DFT results

| formula | symmetry | system | theory | remark | result |
|---|---|---|---|---|---|
| RbScTe$_{2}$ | R$\bar{3}$m, No. 166 | -1% [1$\bar{1}$00] uniaxial strain | mBJ | - | theoretical energy gap 1.37 eV |
| TlCdSbCl$_{6}$ | P312, No. 149 | - | DFT (LDA) | - | m$_{e}$* 1.04 m₀ |
| CrAlS$_{3}$ | Cmc2$_{1}$, No. 36 | - | rVV10 | without LO-TO splitting | maximum zone-center phonon frequency (no LO-TO splitting) 482 cm^-1 |
| Sc$_{2}$ZrN$_{3}$ | I4/mmm, No. 139 | - | hybrid DFT (HSE06) | - | mean density of states in a window of roughly ±0.2 eV centred on E$_{F}$ 0.151 states/eV per atom |
| Au$_{2}$GeTe$_{3}$ | Imm2, No. 44 | - | DFT (r2SCAN) | - | ρ$_{calc}$ 7.707 g cm⁻³; mean NN distance 2.671 Å; a-axis lattice constant 4.522 Å; unit-cell parameter b 13.13 Å; lattice parameter c 6.165 Å; average distance from the Au site to its 4 nearest neighbors 2.718 Å |
| Al$_{3}$InO$_{4}$Cl$_{4}$ | Fmm2, No. 42 | - | rVV10 | - | m$_{e}$* 0.42 m₀ |
| CoRh2Pt | I-4m2 | on the lattice of RuRh2Pt | DFT (LDA) | - | theoretical energy gap 0.00 eV |
| YAuAl$_{2}$ | Cmcm, No. 63 | - | DFT (PBEsol) | - | E$_{form}$ -0.72 eV per atom |